Simulation summary

We ran PBE+D3(BJ) on 2H-SnS2 in P-3m1 and found that its shear modulus (Hill average) is 23.19 GPa, its Young's modulus (Hill average) is 57.18 GPa, its elastic constant C11 is 125.7 GPa, its elastic constant C12 is 32.53 GPa and its elastic constant C13 is 13.40 GPa. When Pd$_3$In$_2$CuSn$_2$ in Pmm2 is calculated with MACE-MPA-0 (machine-learned potential) (remark: doubtful: it relaxed to a cell whose proportions differ from the given one's by over 8%), the shear modulus (Hill average) is 11.78 GPa, the Young's modulus (Hill average) is 32.96 GPa, the Poisson's ratio (Hill average) is 0.399, the longitudinal speed of sound in a polycrystal is 2.808 km/s, the transverse speed of sound in a polycrystal is 1.152 km/s and the elastic Debye temperature is 143.3 K. When ScHfFe$_4$ in F$\bar{4}$3m is calculated with PET-OMat-S (machine-learned potential), the shear modulus (Hill average) is 69.12 GPa, the Young's modulus (Hill average) is 171.7 GPa, the elastic constant C11 is 188.5 GPa, the elastic constant C12 is 72.15 GPa and the elastic constant C44 is 77.54 GPa. We ran MACE-MPA-0+D3(BJ) (machine-learned potential) on TiSnS$_4$ in P3m1 and found that its shear modulus (Hill average) is 25.79 GPa, its Young's modulus (Hill average) is 65.13 GPa, its elastic constant C11 is 139.6 GPa, its elastic constant C12 is 39.60 GPa, its elastic constant C13 is 14.42 GPa and its elastic constant C33 is 51.85 GPa. We ran rVV10 on ordered W$_{0.75}$Mo$_{0.25}$Te$_2$ in P$\bar{6}$m2 and found that its shear modulus (Hill average) is 28.34 GPa, its Young's modulus (Hill average) is 68.98 GPa, its elastic constant C11 is 119.4 GPa, its elastic constant C12 is 27.28 GPa and its elastic constant C13 is 14.21 GPa. We ran GGA-PBE on Na3Li2Cl5 in C2/m and found that its shear modulus (Hill average) is 15.13 GPa, its Young's modulus (Hill average) is 38.01 GPa, its Poisson's ratio (Hill average) is 0.256, its longitudinal speed of sound in a polycrystal is 4.700 km/s and its transverse speed of sound in a polycrystal is 2.692 km/s. When Mg$_7$Ti in Fm$\bar{3}$m is calculated with EAM (force field), the shear modulus (Hill average) is 20.53 GPa, the Young's modulus (Hill average) is 53.81 GPa, the elastic constant C11 is 61.16 GPa, the elastic constant C12 is 40.47 GPa, the elastic constant C44 is 32.39 GPa and the Poisson's ratio (Hill average) is 0.311. We ran MACE-MPA-0 (machine-learned potential) on Al$_4$P$_3$N in Amm2 and found that its shear modulus (Hill average) is 44.26 GPa, its Young's modulus (Hill average) is 115.4 GPa, its Poisson's ratio (Hill average) is 0.304, its Vickers hardness (empirical estimate) is 6.683 GPa, its longitudinal speed of sound in a polycrystal is 7.916 km/s and its transverse speed of sound in a polycrystal is 4.202 km/s. When B3 zinc oxide is calculated with GGA-PBE, the shear modulus (Hill average) is 40.60 GPa, the Young's modulus (Hill average) is 110.3 GPa, the elastic constant C11 is 157.2 GPa, the elastic constant C12 is 116.9 GPa and the elastic constant C44 is 64.64 GPa. Measurements on ZnO (P63mc) find a Young's modulus of 123.5 GPa (bulk reference value, conventional grain size). Measurements on ZnO (zincite, P63mc) find a shear modulus of 46.8 GPa (single crystal, 298 K). We ran r2SCAN+D4 on fluorite-type mercuric fluoride and found that its shear modulus (Hill average) is 19.32 GPa, its Young's modulus (Hill average) is 54.69 GPa, its highest zone-centre vibration of the computed cell is 377.9 cm⁻¹, its Poisson's ratio (Hill average) is 0.415, its longitudinal speed of sound in a polycrystal is 3.780 km/s and its transverse speed of sound in a polycrystal is 1.438 km/s. When Al$_3$Sn in C2/m is calculated with PET-OMAD-S (machine-learned potential), the shear modulus (Hill average) is 11.29 GPa, the Young's modulus (Hill average) is 31.96 GPa, the Poisson's ratio (Hill average) is 0.416, the longitudinal speed of sound in a polycrystal is 4.263 km/s, the transverse speed of sound in a polycrystal is 1.618 km/s and the elastic Debye temperature is 204.0 K. We ran LDA on 3R-WS2 in R3m and found that its shear modulus (Hill average) is 54.42 GPa, its Young's modulus (Hill average) is 130.6 GPa, its elastic constant C11 is 270.3 GPa, its elastic constant C12 is 62.13 GPa and its elastic constant C13 is 19.88 GPa. When WS2 (P63/mmc) is measured, the Young's modulus is 302.4 GPa (monolayer).